DFT results

Q: What does PBEsol give for the (100) face of ZrNi₂In₅ in I4/mmm (4.3 Å film)?
A: The electronic density of states near the Fermi level (within about 0.2 eV) is 0.885 states/eV per atom.

Q: What does PBEsol give for arsenic replacing nitrogen (site 3 of 5) in InGa₅N₅Sb in P3m1 (1 in 15)?
A: The ΔE_sub is 1.17 eV.

Q: What does HSE06 give for the (100) face of CoAu₂Zn₅ in I4/mmm (7.9 Å film)?
A: The calculated energy gap is 0.00 eV.

Q: What does PBEsol give for neutral iridium on the germanium site (site 1 of 2) in SrLaIr₄Ge₄ in P4/mmm (30-atom cell, from the pure elements)?
A: The E_f is 1.32 eV.

Task: estimate the PBEsol result for a neutral Te-on-Sn antisite (site 1 of 2) in PbSn3Te4 in Cmmm (32-atom cell).
Answer: calculated energy gap between occupied and unoccupied states 0.000 eV

Task: estimate the TM result for antimony replacing sulfur in CrAg₃S₄ in I-42m (1 in 16) (remark: doubtful: it includes the strain energy of another functional's geometry).
Answer: ΔE_sub 1.39 eV

Task: estimate the PBEsol result for ZnGa₂S₂Se₂ in P1.
Answer: directionally averaged hole effective mass (harmonic mean) 0.353 m₀, G_VRH 27.70 GPa, Hill Young's modulus EH 69.07 GPa, highest Γ-point phonon frequency of the simulation cell 349.8 1/cm, Poisson's ratio (Voigt–Reuss–Hill average) 0.247 and longitudinal acoustic velocity (polycrystalline average) 4.243 km/s

Q: What does r2SCAN give for MnCu3Al6 in P3m1?
A: The unit cell dimension a is 4.108 Å, the c is 10.06 Å, the theoretical density is 4.605 g/cm³, the average distance from each atom to its closest neighbor is 2.479 Å and the minimum atomic pair distance r_min is 2.451 Å.

Task: estimate the HSE06 result for Fe substituting for Bi (site 4 of 4) in Bi8Te3 in C2/m (1 in 24) (remark: doubtful: the moment doesn't fit the electron count, so bands are partly filled on this k-mesh).
Answer: calculated energy gap between occupied and unoccupied states 0.000 eV, total magnetization of the cell 3.5 μB and largest local magnetic moment (spin contribution) 3.416 μB

Q: What does r2SCAN give for HfTiV2Mo8 in Pmm2?
A: The volume is 16.7 Å³ per atom.

Q: What does OFR2 give for the (100) face of ZrNbNO₃ in P2₁ (5.0 Å film)?
A: The calculated energy gap is 2.41 eV.

Task: estimate the MACE-MPA-0 (machine-learned potential) result for PbAl2ZrO6 in P-3m1.
Answer: G_VRH 49.81 GPa, Hill Young's modulus EH 133.1 GPa, C11 159.3 GPa, C12 97.84 GPa, C13 123.2 GPa and C33 266.2 GPa

Q: What does OFR2 give for silver replacing germanium in α-cristobalite GeO₂ (1 in 8)?
A: The total magnetization of the cell is 1 μB and the largest local magnetic moment (spin contribution) is 0.187 μB.

Task: estimate the r²SCAN+SOC result for Sc2SnN in P63/mmc.
Answer: electronic density of states near the Fermi level (within about 0.2 eV) 0.303 states/eV per atom

Q: What does HSE06 give for niobium replacing tantalum (site 2 of 3) in Ta₃MnGa₂C₂ in P3m1 (1 in 12)?
A: The electronic density of states near the Fermi level (within about 0.4 eV) is 0.245 states/eV per atom, the near-EF spin polarization is 8.28 %, the total magnetization of the cell is 13.51 μB and the largest local magnetic moment (spin contribution) is 3.680 μB.

Q: What does r²SCAN-L give for phosphorus replacing carbon (site 1 of 2) in Zr₈Al₂C₃N₃ in P-3m1 (1 in 9)?
A: The electronic density of states near the Fermi level (within about 0.4 eV) is 0.312 states/eV per atom.